Relaxed structures from a DFT study of Au on Zr's site at the prismatic ⟨a⟩ edge dislocation in Zr (P63/mmc)

They can include metastable forms and reference structures, such as a clean host or a free molecule. Learned potentials proposed many of the starting structures, and made any amorphous part.

The defect in the dipole's cell (AuZr647), relaxed in PBEsol with the first 416 atoms held:
648
Lattice="42.8226 0 0 1.4974 33.2304 0 0 0 10.2462" pbc="T T T"
Zr 22.397 1.718 0.001
Zr 19.105 1.843 0.001
Zr 42.098 1.768 0.001
Zr 2.595 1.905 0.001
Zr 5.899 1.98 0.001
Zr 9.207 1.999 0
Zr 12.515 1.992 0
Zr 15.815 1.95 0.001
Zr 24.057 4.397 0.002
Zr 40.414 4.427 0.001
Zr 20.778 4.509 0.001
Zr 0.894 4.551 0.001
Zr 17.471 4.646 0.001
Zr 4.231 4.682 0.001
Zr 7.544 4.727 0
Zr 10.853 4.735 0
Zr 14.162 4.714 0.001
Zr 28.981 7.032 0.002
Zr 32.212 7.011 0.002
Zr 35.45 7.041 0.002
Zr 25.745 7.098 0.002
Zr 38.702 7.116 0.001
Zr 22.488 7.199 0.002
Zr 41.988 7.227 0.001
Zr 19.185 7.325 0.002
Zr 2.51 7.369 0
Zr 5.886 7.537 -0.001
Zr 15.815 7.493 0.002
Zr 9.193 7.571 0
Zr 12.492 7.559 0
Zr 27.467 9.833 0.002
Zr 30.615 9.784 0.002
Zr 33.768 9.786 0.002
Zr 36.917 9.84 0.002
Zr 24.33 9.92 0.002
Zr 40.05 9.937 0.001
Zr 21.213 10.041 0.002
Zr 43.151 10.082 0
Zr 18.153 10.219 0.001
Zr 3.355 10.304 0
Zr 6.324 10.525 0
Zr 15.158 10.459 0
Zr 9.267 10.57 -0.001
Zr 12.204 10.558 0.001
Zr 29.077 12.608 0.002
Zr 32.178 12.577 0.002
Zr 35.278 12.61 0.002
Zr 25.98 12.685 0.002
Zr 38.373 12.695 0.002
Zr 22.896 12.801 0.002
Zr 41.447 12.831 0.001
Zr 1.659 13.036 0
Zr 19.847 12.976 0.001
Zr 4.687 13.236 0
Zr 16.818 13.181 0.001
Zr 7.727 13.33 0
Zr 10.751 13.344 0
Zr 13.777 13.309 0.001
Zr 24.507 15.57 0.001
Zr 21.46 15.733 0.001
Zr 42.86 15.772 0.001
Zr 18.414 15.911 0.001
Zr 3.085 15.954 0
Zr 15.351 16.044 0
Zr 6.154 16.076 0
Zr 9.221 16.135 0
Zr 12.281 16.124 0
Zr 23.054 18.491 0.001
Zr 1.485 18.677 0.001
Zr 19.999 18.65 0.001
Zr 4.565 18.797 0
Zr 16.923 18.771 0
Zr 7.654 18.88 0
Zr 10.747 18.906 0
Zr 13.839 18.861 0
Zr 21.606 21.376 0
Zr 2.952 21.513 0.001
Zr 18.519 21.497 0
Zr 6.061 21.604 0
Zr 12.302 21.647 0
Zr 15.416 21.59 0
Zr 9.18 21.653 0
Zr 20.145 24.205 0
Zr 4.434 24.31 0.001
Zr 17.028 24.303 0
Zr 7.579 24.374 0
Zr 10.735 24.395 0
Zr 13.888 24.37 0
Zr 18.805 26.991 0
Zr 5.873 27.066 0.001
Zr 9.109 27.109 0
Zr 12.341 27.111 0
Zr 15.57 27.069 0
Zr 20.538 29.638 0
Zr 4.163 29.723 0.001
Zr 17.263 29.738 0
Zr 7.441 29.791 0
Zr 10.717 29.817 0
Zr 13.992 29.8 0
Zr 22.217 32.285 0.001
Zr 2.478 32.367 0.001
Zr 18.929 32.405 0.001
Zr 5.774 32.464 0.001
Zr 9.064 32.509 0
Zr 12.359 32.514 0
Zr 15.648 32.483 0.001
Zr 20.722 0.927 2.562
Zr 0.959 1.019 2.562
Zr 17.437 1.04 2.562
Zr 4.252 1.104 2.562
Zr 7.548 1.144 2.562
Zr 10.858 1.146 2.562
Zr 14.158 1.115 2.562
Zr 22.4 3.577 2.563
Zr 42.074 3.641 2.563
Zr 19.111 3.702 2.562
Zr 2.565 3.772 2.562
Zr 5.868 3.815 2.562
Zr 9.192 3.811 2.562
Zr 12.52 3.81 2.562
Zr 15.829 3.793 2.562
Zr 30.59 6.118 2.563
Zr 33.822 6.127 2.563
Zr 24.126 6.227 2.563
Zr 27.36 6.154 2.563
Zr 37.06 6.177 2.563
Zr 20.871 6.325 2.563
Zr 40.314 6.259 2.563
Zr 0.78 6.364 2.562
Zr 4.149 6.444 2.561
Zr 7.514 6.436 2.561
Zr 10.855 6.436 2.562
Zr 14.204 6.439 2.563
Zr 17.565 6.43 2.563
Zr 32.183 8.837 2.564
Zr 25.886 8.916 2.563
Zr 29.029 8.854 2.564
Zr 35.339 8.866 2.564
Zr 38.481 8.937 2.563
Zr 22.765 9.011 2.563
Zr 41.598 9.038 2.562
Zr 19.672 9.122 2.563
Zr 1.852 9.156 2.561
Zr 7.788 9.242 2.561
Zr 10.742 9.245 2.56
Zr 13.693 9.245 2.559
Zr 4.849 9.253 2.56
Zr 16.643 9.253 2.563
Zr 27.494 11.63 2.563
Zr 30.61 11.58 2.564
Zr 33.733 11.583 2.563
Zr 36.851 11.641 2.563
Zr 24.39 11.719 2.563
Zr 39.957 11.738 2.563
Zr 21.299 11.835 2.563
Zr 43.042 11.869 2.562
Zr 3.256 12.031 2.561
Zr 18.245 11.991 2.562
Zr 6.252 12.135 2.561
Zr 9.245 12.12 2.561
Zr 12.247 12.128 2.562
Zr 15.234 12.129 2.562
Zr 25.983 14.445 2.563
Zr 22.905 14.56 2.562
Zr 41.419 14.58 2.563
Zr 19.847 14.716 2.562
Zr 1.649 14.751 2.562
Zr 4.686 14.91 2.562
Zr 16.806 14.877 2.562
Zr 7.721 14.977 2.562
Zr 10.741 14.984 2.562
Zr 13.764 14.97 2.562
Zr 24.488 17.296 2.563
Zr 21.44 17.472 2.562
Zr 18.396 17.64 2.562
Zr 3.083 17.668 2.562
Zr 6.146 17.778 2.561
Zr 9.209 17.829 2.561
Zr 12.265 17.821 2.561
Zr 15.333 17.754 2.562
Zr 20.008 20.408 2.561
Zr 16.929 20.532 2.562
Zr 4.534 20.555 2.562
Zr 7.631 20.631 2.562
Zr 13.832 20.615 2.561
Zr 10.731 20.654 2.562
Zr 18.584 23.295 2.561
Zr 6 23.404 2.562
Zr 12.303 23.443 2.561
Zr 15.45 23.387 2.561
Zr 9.15 23.45 2.561
Zr 20.449 26.014 2.561
Zr 4.234 26.131 2.562
Zr 17.187 26.119 2.561
Zr 7.483 26.199 2.562
Zr 10.718 26.221 2.562
Zr 13.95 26.192 2.561
Zr 18.88 28.819 2.561
Zr 5.808 28.908 2.562
Zr 15.611 28.906 2.561
Zr 9.079 28.956 2.562
Zr 12.346 28.957 2.561
Zr 20.542 31.496 2.562
Zr 4.143 31.59 2.562
Zr 17.265 31.596 2.562
Zr 7.425 31.656 2.562
Zr 10.708 31.683 2.562
Zr 13.991 31.662 2.562
Zr 22.397 1.718 5.124
Zr 19.105 1.843 5.124
Zr 42.098 1.768 5.124
Zr 2.595 1.905 5.124
Zr 5.899 1.98 5.124
Zr 9.207 1.999 5.123
Zr 12.515 1.992 5.123
Zr 15.815 1.95 5.124
Zr 24.057 4.397 5.125
Zr 40.414 4.427 5.124
Zr 20.778 4.509 5.124
Zr 0.894 4.551 5.124
Zr 17.471 4.646 5.124
Zr 4.231 4.682 5.124
Zr 7.544 4.728 5.123
Zr 10.853 4.735 5.123
Zr 14.162 4.714 5.124
Zr 28.981 7.032 5.125
Zr 32.212 7.011 5.125
Zr 35.45 7.041 5.125
Zr 25.745 7.098 5.125
Zr 38.702 7.116 5.125
Zr 22.489 7.199 5.125
Zr 41.988 7.227 5.124
Zr 19.185 7.325 5.125
Zr 2.51 7.369 5.123
Zr 5.886 7.537 5.122
Zr 15.815 7.493 5.125
Zr 9.193 7.571 5.123
Zr 12.492 7.559 5.123
Zr 27.467 9.833 5.125
Zr 30.615 9.784 5.125
Zr 33.768 9.786 5.125
Zr 36.917 9.84 5.125
Zr 24.33 9.92 5.125
Zr 40.05 9.937 5.124
Zr 21.213 10.041 5.125
Zr 43.151 10.082 5.123
Zr 18.153 10.219 5.124
Zr 3.355 10.304 5.123
Zr 6.324 10.525 5.123
Zr 15.158 10.459 5.123
Zr 9.267 10.57 5.123
Zr 12.204 10.558 5.124
Zr 29.077 12.608 5.125
Zr 32.178 12.577 5.125
Zr 35.278 12.609 5.125
Zr 25.98 12.685 5.125
Zr 38.373 12.694 5.125
Zr 22.896 12.801 5.125
Zr 41.447 12.831 5.124
Zr 1.659 13.036 5.123
Zr 19.847 12.975 5.125
Zr 4.687 13.236 5.123
Zr 16.818 13.181 5.124
Zr 7.727 13.33 5.123
Zr 10.75 13.344 5.123
Zr 13.776 13.309 5.124
Zr 24.507 15.57 5.124
Zr 21.46 15.733 5.124
Zr 42.86 15.772 5.124
Zr 18.414 15.911 5.124
Zr 3.085 15.954 5.123
Zr 15.351 16.044 5.124
Zr 6.154 16.076 5.123
Zr 9.221 16.135 5.123
Zr 12.281 16.124 5.123
Zr 23.054 18.491 5.124
Zr 1.485 18.677 5.124
Zr 19.999 18.65 5.124
Zr 4.565 18.797 5.123
Zr 16.923 18.771 5.124
Zr 7.654 18.88 5.123
Zr 10.747 18.906 5.123
Zr 13.839 18.861 5.123
Zr 21.606 21.376 5.123
Zr 2.952 21.513 5.124
Zr 18.519 21.497 5.123
Zr 6.061 21.604 5.123
Zr 12.302 21.647 5.123
Zr 15.416 21.59 5.123
Zr 9.18 21.653 5.123
Zr 20.145 24.205 5.123
Zr 4.434 24.31 5.124
Zr 17.028 24.303 5.123
Zr 7.579 24.374 5.123
Zr 10.735 24.395 5.123
Zr 13.888 24.37 5.123
Zr 18.805 26.991 5.123
Zr 5.873 27.066 5.124
Zr 9.109 27.109 5.123
Zr 12.341 27.111 5.123
Zr 15.57 27.069 5.123
Zr 20.538 29.638 5.123
Zr 4.163 29.723 5.124
Zr 17.263 29.738 5.123
Zr 7.441 29.791 5.123
Zr 10.717 29.817 5.123
Zr 13.992 29.8 5.123
Zr 22.217 32.285 5.124
Zr 2.478 32.367 5.124
Zr 18.929 32.405 5.124
Zr 5.774 32.464 5.124
Zr 9.064 32.509 5.124
Zr 12.359 32.514 5.123
Zr 15.648 32.483 5.124
Zr 20.722 0.927 7.685
Zr 0.959 1.019 7.685
Zr 17.437 1.04 7.685
Zr 4.252 1.104 7.685
Zr 7.547 1.144 7.685
Zr 10.857 1.146 7.685
Zr 14.158 1.115 7.685
Zr 22.4 3.577 7.686
Zr 42.074 3.641 7.686
Zr 19.111 3.702 7.685
Zr 2.565 3.772 7.686
Zr 5.868 3.815 7.685
Zr 9.192 3.811 7.685
Zr 12.52 3.81 7.685
Zr 15.829 3.793 7.685
Zr 30.59 6.118 7.686
Zr 33.822 6.127 7.686
Zr 24.126 6.227 7.686
Zr 27.36 6.154 7.686
Zr 37.06 6.177 7.686
Zr 20.871 6.325 7.686
Zr 40.314 6.259 7.686
Zr 0.78 6.364 7.685
Zr 4.149 6.444 7.684
Zr 7.513 6.436 7.684
Zr 10.855 6.436 7.685
Zr 14.203 6.439 7.686
Zr 17.565 6.43 7.686
Zr 32.183 8.837 7.687
Zr 25.886 8.916 7.686
Zr 29.029 8.854 7.687
Zr 35.339 8.866 7.687
Zr 38.481 8.937 7.686
Zr 22.765 9.011 7.686
Zr 41.598 9.038 7.685
Zr 19.672 9.122 7.686
Zr 1.852 9.156 7.684
Zr 7.788 9.242 7.684
Zr 10.742 9.245 7.683
Zr 13.693 9.245 7.682
Zr 4.849 9.253 7.683
Zr 16.643 9.253 7.686
Zr 27.495 11.63 7.686
Zr 30.61 11.58 7.687
Zr 33.733 11.583 7.687
Zr 36.851 11.641 7.686
Zr 24.39 11.719 7.686
Zr 39.957 11.738 7.686
Zr 21.299 11.835 7.686
Zr 43.042 11.869 7.685
Zr 3.256 12.031 7.684
Zr 18.245 11.991 7.685
Zr 6.252 12.135 7.684
Zr 9.245 12.12 7.684
Zr 12.247 12.129 7.685
Zr 15.234 12.129 7.685
Zr 25.983 14.445 7.686
Zr 22.905 14.56 7.686
Zr 41.419 14.58 7.686
Zr 19.847 14.716 7.685
Zr 1.649 14.751 7.685
Zr 4.686 14.91 7.685
Zr 16.806 14.877 7.685
Zr 7.721 14.977 7.685
Zr 10.741 14.984 7.685
Zr 13.764 14.969 7.685
Zr 24.488 17.296 7.686
Zr 21.44 17.472 7.685
Zr 18.396 17.64 7.685
Zr 3.083 17.668 7.685
Zr 6.146 17.778 7.684
Zr 9.209 17.829 7.684
Zr 12.265 17.821 7.684
Zr 15.333 17.754 7.685
Zr 20.008 20.408 7.684
Zr 16.929 20.532 7.684
Zr 4.534 20.555 7.685
Zr 7.631 20.631 7.685
Zr 13.832 20.615 7.684
Zr 10.731 20.654 7.685
Zr 18.584 23.295 7.684
Zr 6 23.404 7.685
Zr 12.303 23.443 7.684
Zr 15.45 23.387 7.684
Zr 9.15 23.45 7.684
Zr 20.449 26.014 7.684
Zr 4.234 26.131 7.685
Zr 17.187 26.119 7.684
Zr 7.483 26.199 7.685
Zr 10.719 26.221 7.684
Zr 13.95 26.192 7.684
Zr 18.88 28.819 7.685
Zr 5.808 28.908 7.685
Zr 15.611 28.906 7.684
Zr 9.079 28.956 7.684
Zr 12.346 28.957 7.685
Zr 20.542 31.496 7.685
Zr 4.143 31.59 7.685
Zr 17.265 31.596 7.685
Zr 7.425 31.656 7.685
Zr 10.708 31.683 7.685
Zr 13.991 31.662 7.685
Zr 25.673 1.618 0.002
Zr 28.944 1.564 0.001
Zr 35.521 1.586 0.001
Zr 38.806 1.665 0.001
Zr 27.323 4.314 0.001
Zr 30.588 4.271 0.002
Zr 33.857 4.278 0.002
Zr 37.132 4.337 0.001
Zr 30.644 15.41 0.001
Zr 33.694 15.401 0
Zr 27.57 15.457 0.002
Zr 36.751 15.477 0.002
Zr 39.819 15.588 0.002
Zr 29.129 18.235 0.006
Zr 26.092 18.331 0
Zr 32.173 18.259 0.005
Zr 35.155 18.273 0.005
Zr 38.212 18.336 0.006
Zr 41.248 18.514 0
Zr 24.656 21.22 -0.001
Zr 42.677 21.392 0.002
Zr 26.258 23.972 0.01
Zr 29.199 23.966 0.031
Zr 37.985 23.965 0.017
Zr 23.236 24.094 0.003
Zr 41.018 24.1 0.002
Zr 1.299 24.211 0.003
Zr 28.801 26.769 0.003
Zr 35.455 26.846 0.025
Zr 38.793 26.768 0.008
Zr 22.07 26.891 0.002
Zr 42.162 26.881 0.003
Zr 2.624 26.986 0.001
Zr 27.137 29.412 0.011
Zr 30.449 29.404 0
Zr 37.102 29.44 0.002
Zr 23.836 29.504 0.003
Zr 40.374 29.463 0.009
Zr 43.694 29.609 0.002
Zr 32.085 32.087 0.006
Zr 35.404 32.097 0.002
Zr 25.509 32.166 0.003
Zr 41.985 32.226 0.003
Zr 33.64 21.249 0.117
Zr 32.178 26.769 0.084
Zr 27.295 0.733 2.562
Zr 30.583 0.729 2.563
Zr 33.88 0.746 2.562
Zr 24.012 0.806 2.562
Zr 37.178 0.791 2.563
Zr 40.465 0.882 2.562
Zr 28.94 3.428 2.563
Zr 32.22 3.42 2.563
Zr 25.674 3.478 2.563
Zr 35.502 3.456 2.563
Zr 38.781 3.529 2.562
Zr 32.16 14.322 2.564
Zr 29.071 14.365 2.563
Zr 35.253 14.361 2.564
Zr 38.338 14.461 2.564
Zr 30.629 17.11 2.563
Zr 33.681 17.09 2.563
Zr 27.553 17.168 2.563
Zr 36.739 17.191 2.563
Zr 39.812 17.312 2.563
Zr 42.857 17.502 2.562
Zr 29.125 19.905 2.562
Zr 32.147 19.896 2.562
Zr 35.153 19.931 2.564
Zr 26.086 20.022 2.562
Zr 38.195 20.038 2.564
Zr 23.057 20.228 2.561
Zr 41.214 20.248 2.563
Zr 1.444 20.435 2.563
Zr 30.738 22.585 2.561
Zr 27.757 22.735 2.563
Zr 36.456 22.652 2.565
Zr 24.759 22.98 2.562
Zr 39.469 22.982 2.563
Zr 21.7 23.17 2.561
Zr 33.563 23.241 2.564
Zr 42.542 23.186 2.563
Zr 2.851 23.314 2.563
Zr 30.511 25.57 2.564
Zr 37.019 25.614 2.563
Zr 27.162 25.719 2.562
Zr 23.779 25.889 2.561
Zr 40.433 25.894 2.564
Au 33.852 26.022 2.566
Zr 43.778 26.026 2.563
Zr 28.854 28.488 2.562
Zr 38.673 28.54 2.563
Zr 25.492 28.566 2.562
Zr 32.158 28.561 2.563
Zr 35.404 28.607 2.561
Zr 22.164 28.706 2.562
Zr 42.047 28.704 2.563
Zr 2.529 28.822 2.562
Zr 30.434 31.239 2.563
Zr 27.147 31.263 2.563
Zr 33.749 31.26 2.562
Zr 37.069 31.289 2.563
Zr 40.34 31.339 2.562
Zr 23.841 31.366 2.562
Zr 43.669 31.483 2.562
Zr 33.64 21.247 5.01
Zr 32.179 26.77 5.046
Zr 32.231 1.549 5.128
Zr 25.674 1.618 5.123
Zr 28.945 1.564 5.124
Zr 35.521 1.586 5.125
Zr 38.806 1.665 5.124
Zr 27.323 4.314 5.125
Zr 30.588 4.27 5.125
Zr 33.857 4.278 5.125
Zr 37.132 4.337 5.125
Zr 30.644 15.411 5.125
Zr 33.693 15.401 5.127
Zr 27.57 15.457 5.124
Zr 36.751 15.477 5.125
Zr 39.819 15.588 5.125
Zr 29.129 18.235 5.12
Zr 26.093 18.331 5.126
Zr 32.172 18.258 5.12
Zr 35.155 18.273 5.122
Zr 38.211 18.336 5.121
Zr 41.248 18.514 5.126
Zr 30.643 21.047 5.138
Zr 27.664 21.087 5.13
Zr 36.621 21.074 5.143
Zr 24.656 21.22 5.125
Zr 39.622 21.231 5.133
Zr 42.677 21.392 5.125
Zr 26.258 23.971 5.114
Zr 29.199 23.966 5.099
Zr 37.984 23.965 5.109
Zr 23.236 24.094 5.121
Zr 41.018 24.1 5.126
Zr 1.299 24.211 5.123
Zr 25.404 26.786 5.125
Zr 28.802 26.769 5.12
Zr 35.455 26.846 5.1
Zr 38.792 26.767 5.119
Zr 22.07 26.891 5.121
Zr 42.162 26.881 5.123
Zr 2.624 26.986 5.123
Zr 27.137 29.412 5.113
Zr 30.45 29.404 5.125
Zr 37.1 29.44 5.123
Zr 23.836 29.504 5.122
Zr 40.374 29.463 5.116
Zr 43.694 29.609 5.123
Zr 28.791 32.098 5.129
Zr 32.086 32.087 5.12
Zr 35.405 32.097 5.125
Zr 25.509 32.166 5.122
Zr 38.708 32.154 5.128
Zr 41.985 32.226 5.123
Zr 32.068 23.966 5.239
Zr 35.086 24.048 5.189
Zr 33.761 29.424 5.161
Zr 27.287 0.736 7.686
Zr 30.57 0.717 7.686
Zr 33.883 0.737 7.686
Zr 24.009 0.807 7.685
Zr 37.18 0.792 7.686
Zr 40.466 0.882 7.685
Zr 28.941 3.427 7.686
Zr 32.217 3.418 7.686
Zr 25.672 3.478 7.686
Zr 35.498 3.453 7.686
Zr 38.782 3.529 7.686
Zr 32.157 14.322 7.687
Zr 29.069 14.362 7.686
Zr 35.257 14.361 7.686
Zr 38.339 14.459 7.687
Zr 30.625 17.106 7.686
Zr 33.678 17.099 7.686
Zr 27.554 17.165 7.686
Zr 36.74 17.187 7.686
Zr 39.809 17.309 7.686
Zr 42.857 17.498 7.686
Zr 29.124 19.894 7.685
Zr 32.176 19.878 7.685
Zr 35.121 19.915 7.687
Zr 26.076 20.024 7.685
Zr 38.19 20.019 7.687
Zr 23.052 20.232 7.684
Zr 41.225 20.246 7.686
Zr 1.449 20.435 7.686
Zr 30.641 22.625 7.684
Zr 27.715 22.747 7.686
Zr 33.59 22.681 7.685
Zr 36.533 22.72 7.689
Zr 24.749 22.994 7.685
Zr 39.508 22.993 7.687
Zr 21.697 23.169 7.684
Zr 42.557 23.188 7.686
Zr 2.856 23.315 7.686
Zr 27.143 25.721 7.684
Zr 30.481 25.671 7.687
Zr 37.026 25.707 7.688
Zr 33.792 25.782 7.689
Zr 23.76 25.894 7.684
Zr 40.457 25.901 7.687
Zr 43.784 26.029 7.686
Zr 28.77 28.509 7.685
Zr 32.059 28.47 7.686
Zr 25.47 28.576 7.685
Zr 35.452 28.551 7.685
Zr 38.724 28.556 7.686
Zr 22.159 28.705 7.685
Zr 42.058 28.709 7.686
Zr 2.532 28.824 7.685
Zr 30.43 31.227 7.686
Zr 27.123 31.263 7.686
Zr 33.73 31.259 7.686
Zr 37.063 31.28 7.686
Zr 40.354 31.339 7.685
Zr 23.831 31.371 7.685
Zr 43.673 31.486 7.685
Zr 32.066 23.965 10.133
Zr 32.231 1.549 10.244
Zr 30.643 21.046 10.232
Zr 27.664 21.086 10.242
Zr 36.621 21.073 10.232
Zr 39.622 21.231 10.241
Zr 35.086 24.051 10.192
Zr 25.403 26.786 10.244
Zr 33.759 29.425 10.209
Zr 28.79 32.098 10.243
Zr 38.708 32.155 10.243
